{"compound": "Np₃NiO₁₀", "space_group": "P1̄", "method": "DFT-r2SCAN", "electron mass (at 2° from c) [m_e]": 5.8, "electron mass (at 7° from [1−10]) [m_e]": 17}